Computed values

When the reaction [C8H18O3P]* + Ru(tmm)(CO)3 → [C8H18O3P]Ru(tmm)(CO)2* + CO (Ru(tmm)(CO)3 = tricarbonyl(trimethylenemethane)ruthenium) at a full inhibitor layer of octylphosphonic acid (bound by OctPO3H2 → PC8H18O3* + ½ H2; 5.4 per nm²), less one molecule per cell, on bare Cu(111) slab (supercell area 1.48 nm², p_gas = 10 Pa) is calculated with transition-state theory on optB88-vdW//r2SCAN+rVV10 (remark: not checked against measurements; from a constrained structure, not a true saddle; its electronic state is in doubt; the final products' energy is unknown; the reference layer relaxed to a lower form; with estimated vibrations), the lg(r_net / s⁻¹) per site, competing pathways excluded, T = 150 °C is -44.4, the lg(r_net / s⁻¹) per site, competing pathways excluded, T = 250 °C is -36.1 and the lg(r_net / s⁻¹) per site, competing pathways excluded, T = 350 °C is -30.5.

When the reaction O-H* + SiH2I2 → O-SiH2I* + HI at a full inhibitor layer of (dimethylamino)trimethylsilane (bound by SiMe3(NMe2) + H* → SiC3H9* + C2H7N; 2.8 per nm²), less one molecule per cell, on amorphous SiO2 surface with an OH density of 4.1 nm⁻² (supercell area 1.45 nm², p_gas = 10 Pa) is calculated with transition-state theory on r2SCAN+rVV10 (remark: not checked against measurements; from a constrained structure, not a true saddle; one patch of a glass that a learned potential made; the slab has a lower form; with estimated vibrations), the lg(r_net / s⁻¹) per site, competing pathways excluded, T = 250 °C is -5.5, the lg(r_net / s⁻¹) per site, competing pathways excluded, T = 400 °C is -4.5 and the lg(r_net / s⁻¹) per site, competing pathways excluded, T = 550 °C is -3.8.

When the reaction O-H* + Ru(EtCp)2 → O-Ru(EtCp)* + EtCpH (Ru(EtCp)2 = bis(ethylcyclopentadienyl)ruthenium) at a full inhibitor layer of 3-hexyne (bound by hexyne + H* → C6H11*; 3.1 per nm²), less one molecule per cell, on O-terminated TiN(111) with 1 ML O on the sites of the next N layer and H on 1/3 of the O atoms (supercell area 1.62 nm², p_gas = 10 Pa) is calculated with transition-state theory on rev-vdW-DF2//r2SCAN+rVV10 (remark: not checked against measurements; a higher saddle may lie on the way; no saddle was found; the products lie above the transition state; with estimated vibrations), the lg(r_net / s⁻¹) per site, competing pathways excluded, T = 150 °C is -21.9, the lg(r_net / s⁻¹) per site, competing pathways excluded, T = 250 °C is -17.8 and the lg(r_net / s⁻¹) per site, competing pathways excluded, T = 350 °C is -15.0.

We ran transition-state theory on rev-vdW-DF2//r2SCAN+rVV10 on the reaction [C6H12BO2]* + Hf(NMe2)4 → NMe2* + [C6H12BO2]Hf(NMe2)3* (Hf(NMe2)4 = tetrakis(dimethylamido)hafnium) at a full inhibitor layer of pinacolborane (bound by HBpin → BC6H12O2* + ½ H2; 2.7 per nm²) on bare W(110) slab (supercell area 1.48 nm², p_gas = 10 Pa) (remark: not checked against measurements; from a constrained structure, not a true saddle; the final products' energy is unknown; with estimated vibrations) and found that its lg(r_net / s⁻¹) per site, competing pathways excluded, T = 150 °C is -56.8, its lg(r_net / s⁻¹) per site, competing pathways excluded, T = 250 °C is -47.2 and its lg(r_net / s⁻¹) per site, competing pathways excluded, T = 350 °C is -40.7.

We ran transition-state theory on HSE06-D3(BJ)//r2SCAN+rVV10 on the reaction [C8H17O3P]H* + Hf(NMe2)4 → [C8H17O3P]Hf(NMe2)3* + HNMe2 (Hf(NMe2)4 = tetrakis(dimethylamido)hafnium) at a full inhibitor layer of octylphosphonic acid (bound by OctPO3H2 + OH* → PC8H17O3* + H* + H2O; 5.0 per nm²), less one molecule per cell, on amorphous HfO2 surface with an OH density of 6.7 nm⁻² (supercell area 1.19 nm², p_gas = 10 Pa) (remark: not checked against measurements; from a constrained structure, not a true saddle; one patch of a glass that a learned potential made; the final products' energy is unknown; the reference layer relaxed to a lower form; with estimated vibrations) and found that its lg(r_net / s⁻¹) per site, competing pathways excluded, T = 150 °C is -57.8, its lg(r_net / s⁻¹) per site, competing pathways excluded, T = 250 °C is -48.2 and its lg(r_net / s⁻¹) per site, competing pathways excluded, T = 350 °C is -41.7.

When the reaction Ir(MeCp)(chd) → Ir(MeCp)* + chd* (Ir(MeCp)(chd) = (1,3-cyclohexadiene)(methylcyclopentadienyl)iridium) on bare Ru(0001) slab (supercell area 1.01 nm², p_gas = 10 Pa) is calculated with transition-state theory on r2SCAN+rVV10 (remark: this method missed its lab check on sticking probabilities; crowded by its periodic images; the adsorbed molecule has a nearly broken bond; the saddle covers only part of the step; with estimated vibrations), the lg(r_net / s⁻¹) per site, competing pathways excluded, T = 150 °C is -5.3, the lg(r_net / s⁻¹) per site, competing pathways excluded, T = 250 °C is -1.5, the lg(r_net / s⁻¹) per site, competing pathways excluded, T = 350 °C is 1.0 and the lg(r_net / s⁻¹) per site, competing pathways excluded, T = 450 °C is 2.8.